{"formula": "Ti4AlCN2", "sg": "P63/mmc", "case": "Pb substituting for Al, 12.5% Pb", "xc": "DFT-HSE06", "density of states within about 0.4 eV of the Fermi level [states/eV per atom]": 0.270}
{"formula": "tetragonal Ba2Au2Al6Si3", "sg": "I4mm", "case": "neutral Al vacancy (V_Al) (5-fold site), pure-element reservoirs, 26-atom supercell", "xc": "DFT-HSE06", "remark": "doubtful: it includes the strain energy of another functional's geometry", "formation energy [eV]": 1.01}